Computed values

reaction Ru(acac)2(CO)* → Ru(acac)(CO)* + acac* on Ru(0001), acac: acetylacetonate
functional: optB88-vdW//rev-vdW-DF2
remark: the same calculation in rev-vdW-DF2 missed its lab check
activation energy (Ea) relative to the adsorbed reactant state: 0.45 eV

the reaction SiBr2CH3* → CH3* + SiBr2* on Mo(110)
functional: optB88-vdW//rev-vdW-DF2
remark: the same calculation in rev-vdW-DF2 missed its lab check; the path may rise further; only an estimate, as no saddle converged; further bonds break past the saddle
activation energy (Ea) relative to the adsorbed reactant state: 0.15 eV

CH2CHCH2O* → CH2CHCHO* + H* on Rh(111)
functional: optB88-vdW//rev-vdW-DF2
remark: the same calculation in rev-vdW-DF2 missed its lab check
activation energy (Ea) relative to the adsorbed reactant state: 0.30 eV

the reaction Ir(CH2CHCH2)(CH2CHCH)* → Ir(CH2CHCH2)* + CH2CHCH* on Ir(111)
functional: optB88-vdW//rev-vdW-DF2
remark: the same calculation in rev-vdW-DF2 missed its lab check
activation energy (Ea) relative to the adsorbed reactant state: 0.48 eV